At the r2SCAN+rVV10 level, a CuInP2S6-type monolayer of CuBiP2S6 at the transition state of uniform polarization reversal (the polar form is taken with its dipole pointing up, doped by two symmetric gates, carriers at 300 K, atoms held fixed) (remark: not checked against measurements) shows an electronic free energy relative to its polar form with 10×10¹³ holes per cm² of 148.72 meV per 10-atom cell, an electronic free energy relative to its polar form with 3×10¹³ holes per cm² of 165.54 meV per 10-atom cell, an electronic free energy relative to its polar form with 1×10¹³ holes per cm² of 178.52 meV per 10-atom cell, an electronic free energy relative to its polar form with no carriers of 186.66 meV per 10-atom cell, an electronic free energy relative to its polar form with 1×10¹³ electrons per cm² of 181.16 meV per 10-atom cell and an electronic free energy relative to its polar form with 3×10¹³ electrons per cm² of 170.43 meV per 10-atom cell.